Crystal & Space group & System & Theory & Calculated band gap [eV] & experimental value \\
\hline
hexagonal IrNi$_5$ & P$\bar{6}$2m, No. 189 & (0001) in-plane biaxial strain of +1.5% & hybrid DFT (HSE06) & 0.00 & - \\
C4H12CdI2N4S4 & Fdd2 & - & HSE06+D3(BJ) & 3.46 & - \\
MnAl5 & P-62m & - & DFT-PBEsol & 0.00 & - \\
trigonal Ti$_2$SnSe$_6$ & P$\bar{3}$1m, No. 162 & +3.6% [11$\bar{2}$0]/[1$\bar{1}$00] shear strain & LDA+SOC & 0.00 & - \\
rhombohedral In$_2$Al$_5$Sb$_6$As & R3m, No. 160 & -4.5% (0001) biaxial strain, out-of-plane dimension fixed & hybrid DFT (HSE06) & 0.74 & - \\
trigonal Sb$_3$TeS$_2$ & P$\bar{3}$m1, No. 164 & - & HSE06+D3(BJ) & 0.45 & - \\
triclinic MgY$_2$Zn$_2$Cd$_2$ & P$\bar{1}$, No. 2 & - & HSE03 & 0.00 & - \\
hexagonal CdS & P6$_3$mc, No. 186 & - & SG4 & 1.04 & CdS (phase not stated): band gap = 2.4 eV (direct, bulk) \\